{"formula": "TiNiIrPt", "sg": "Pmmm", "xc": "r²SCAN", "interband contribution to ε_2 at 0.5 eV": 21, "interband contribution to ε_2 at 0.75 eV": 26, "interband contribution to ε_2 at 1 eV": 29, "interband contribution to ε_2 at 1.25 eV": 35, "interband contribution to ε_2 at 1.5 eV": 39, "interband contribution to ε_2 at 2 eV": 51}
{"formula": "NbNiAu", "sg": "C2/m", "xc": "r²SCAN", "interband contribution to ε_2 at 0.5 eV": 36, "interband contribution to ε_2 at 0.75 eV": 33, "interband contribution to ε_2 at 1 eV": 32, "interband contribution to ε_2 at 1.25 eV": 32, "interband contribution to ε_2 at 1.5 eV": 29, "interband contribution to ε_2 at 2 eV": 25}